Computed values

thermal ALD of molybdenum on Mo(110) with Mo(CH$_{2}$CHCH$_{2}$)$_{4}$ as the precursor, followed by O$_{2}$ and then H$_{2}$, doses: 10 Pa for 2 s then 100 Pa for 10 s then 100 Pa for 10 s, with 5 s purges
functional: a mean-field microkinetic model on rev-vdW-DF2 (worse than guessing on published processes)
remark: this model missed its lab check; the precursor already loosens a ligand as it lands; the model has no sink for the precursor's carbon, so any that stays limits growth; saturation is unsure, as dense layers rebuild the surface; no growth of Mo, with solid MoO2 favoured; that may be false, as this functional puts deposition too far uphill; not yet steady
net number of Mo atoms deposited per unit area per cycle at 300 °C: 0.00 atoms/nm²